{"compound": "Sm₂TlTe", "space_group": "Cmcm", "method": "HSE06", "heat of formation [eV/atom]": -1.11}
{"compound": "ScZr₂In", "space_group": "I4/mmm", "method": "GGA-PBEsol", "heat of formation [eV/atom]": -0.29}
{"compound": "La₃Cu₂Sn₂", "space_group": "Immm", "method": "r2SCAN+rVV10", "heat of formation [eV/atom]": -0.60}
{"compound": "SnAs₄S₇", "space_group": "P3̄m1", "method": "HSE06+D3", "heat of formation [eV/atom]": -0.10}